Calculated properties

Calculations on SrI2 in P21/c with vdW-DF3-opt2 yield a density of 4.65 g/cc and a decomposition energy (negative if stable) of -616 meV per atom. As measured, SrI2 (Pbca) has a density of 4.55 g/cm³.
Calculations on Y2HfO5 in Cc with HSE06 yield a net magnetization of 0.00 μB/atom.
Calculations on LuVH4 in P4/mmm with r²SCAN yield a density of 7.62 g/cc, a decomposition energy (negative if stable) of 57 meV per atom, an energy of cohesion of 3.54 eV atom⁻¹ and a total density of states (TDOS) at E_F of 0.18 per eV per atom.
Calculations on LiNiInF6 in P321 with r2SCAN+U yield a ΔH_f of -2.74 eV atom⁻¹.
With HSE06, we obtain for Si2As2Te in Imm2 a theoretical minimum vertical gap between the valence and conduction bands of 0.70 eV.
Calculations on Cs2BiInCl6 in Fm-3m with r2SCAN+rVV10 yield an atomic volume of 35.1 Å^3/atom.
Calculations on La2GeAs in I4_1/amd with r²SCAN yield a bulk modulus K of 63 GPa.
With r²SCAN, we obtain for Ti6BeAs2 in P-62m a bulk modulus K of 142 GPa.
With r²SCAN, we obtain for Li7Sc2U2N8 in I4/mmm a density of 4.70 g/cc, a decomposition energy (negative if stable) of 171 meV per atom, an energy of cohesion of 4.74 eV atom⁻¹ and a total density of states (TDOS) at E_F of 0.23 per eV per atom.
With r2SCAN+U, we obtain for MnO in P6_3mc a ΔH_f of -1.95 eV atom⁻¹. Measurements on MnO (manganosite, Fm-3m) find a formation enthalpy of -385.22 kJ/mol (298 K, calorimetry).
With r²SCAN, we obtain for Hf6Rh16Si7 in Fm-3m a density of 11.42 g/cc, a decomposition energy (negative if stable) of 24 meV per atom, an energy of cohesion of 6.44 eV atom⁻¹ and a total density of states (TDOS) at E_F of 0.53 per eV per atom.
With an optimally tuned hybrid with spin-orbit coupling, we obtain for Li4ZrS4 in C2/m a theoretical band gap of 2.84 eV.